DFT results

When the (100) surface of IrAsTe in Pmn21 (5.9 Å film) is calculated with HSE06 (remark: doubtful: it includes the strain energy of another functional's geometry), the E_surf is 1.49 J/m^2.

When the (10-10) face of Au2GaSr in P6_3/mmc (film thickness 11.7 Å) is calculated with PBEsol, the theoretical energy gap is 0.00 eV.

We ran PBEsol on a film, in (100) orientation, of HfSbY (thickness t ≈ 8 Å (ordered-cell indices), Gd substitution at the outermost Y sites) and found that its mean nearest-neighbor separation is 3.015 angstrom, its thickness excluding van der Waals radii is 6.587 angstrom and its separation between a replacement atom and the closest atom in the rest of the thin film is 3.082 angstrom.

We ran PET-OMat-S (machine-learned potential) on Bi3Se2TeY6 in C2/m and found that its VRH shear modulus G is 30.01 GPa, its polycrystalline Young's modulus (Hill) is 76.93 GPa, its Poisson's ratio (Voigt–Reuss–Hill average) is 0.282, its aggregate compressional wave velocity VP is 3.767 km s⁻¹, its transverse elastic wave velocity in the polycrystal is 2.076 km s⁻¹ and its θD from the mean sound velocity is 224.9 K.

We ran LDA on AgPdPb8 in C222 (remark: doubtful: it includes the strain energy of another functional's geometry) and found that its E_mix (ref. PdPb4 and AgPb4, both Ccce) is -3.550 meV/atom.

When the Si_Al defect (site 2 of 2) in Al2As3Ga2Sb in P3m1 (sublattice concentration 1/8) is calculated with HSE06, the ΔE_sub is 2.06 eV.

When the Ge_Ga defect (next to 2 Co and 3 Ga) in CoGa6La in P4/mmm (sublattice concentration 1/24) is calculated with LDA, the density of states N(E) averaged over approximately EF ± 0.4 eV is 0.394 states/eV per atom.

When the Se_Cl defect (next to 2 Cd and 2 Sr) in CdCl2O2PbSr in Cm (sublattice concentration 1/8) is calculated with HSE06, the ΔE_sub is 2.61 eV.

We ran mBEEF on TmAgSe2 in P212121 and found that its magnetic moment per atom is 0.47 Bohr magnetons per atom.

When Fe4H4Ti3Zr in Fmm2 is calculated with HSE06 (remark: doubtful: the cells may be in different spin or electronic states, so their differences needn't come from the stated change), the density of states N(E) averaged over approximately EF ± 0.4 eV is 0.325 states/eV per atom and the E_mix (ref. TiFeH and ZrFeH, both Pmma) is 99.61 meV/atom.

When Pb substituting for Sb in Ni3Sb in Pm-3n (1 in 8) is calculated with PBEsol, the ΔE_sub is 1.46 eV.

When the V_Ta^{0} defect in CoRhTaZn in I-4m2 (32-site supercell) is calculated with HISS, the density of states N(E) averaged over approximately EF ± 0.4 eV is 0.365 states/eV per atom.

We ran r2SCAN on BaGePd2 in R-3m and found that its a-axis length is 4.406 angstrom, its unit-cell edge length c is 16.77 angstrom, its ρ is 7.468 g/cm^3, its mean nearest-neighbor separation is 2.766 angstrom and its minimum interatomic distance is 2.591 angstrom.

We ran PBEsol on the (11-20) face of InSSeZr in R3m (film thickness 3.6 Å) and found that its WF is 4.45 eV.

When the (11-20) face of C4Ta2WZr in R3m (film thickness 6.3 Å) is calculated with HSE03, the density of states N(E) averaged over approximately EF ± 0.2 eV is 0.346 states/eV per atom.

When the (001) face of Co6FeNi5 in Immm (film thickness 10.3 Å) is calculated with r2SCAN, the density of states N(E) averaged over approximately EF ± 0.2 eV is 0.824 states/eV per atom, the spin polarization near the Fermi level is -71.92 % and the largest atomic spin magnetic moment is 2.992 μ_B.

When the (001) face of B12Hf in Fm-3m (film thickness 3.7 Å) is calculated with PBEsol, the density of states N(E) averaged over approximately EF ± 0.2 eV is 0.474 states/eV per atom.

When the As_Al^{0} defect (site 2 of 2) in Al4As7Ga3 in R3 (vs. pure elements, 28 atoms/cell) is calculated with AM05 (remark: doubtful: it includes the strain energy of another functional's geometry), the energy of formation is 2.17 eV.

We ran PBEsol on the (110) face of Al3Cu2Ru in P4/mmm (film thickness 12.8 Å) and found that its E_surf is 1.64 J/m^2.

We ran PBEsol on the Al_Zn defect in Au2Mg4Zn in R-3m (sublattice concentration 1/7) and found that its ΔE_sub is 0.22 eV.

We ran HSE06 on the (110) face of Mg3SnZn2 in P4/mmm (film thickness 11.7 Å) (remark: doubtful: it includes the strain energy of another functional's geometry) and found that its E_surf is 0.60 J/m^2.

When the Ag_Ni^{0} defect (6-fold site) in AgNi5Se8 in I-4m2 (28-site supercell) is calculated with r2SCAN, the density of states N(E) averaged over approximately EF ± 0.4 eV is 0.640 states/eV per atom.

When BaCa2Ti3F18 in Immm is calculated with vdW-DF-cx (remark: doubtful: it includes the strain energy of another functional's geometry), the formation enthalpy is -3.84 eV/atom.

We ran PBEsol+SOC on the (001) face of NaCl-type CeSb (film thickness 15.7 Å) (remark: doubtful) and found that its magnetic moment per atom is 0.37 Bohr magnetons per atom.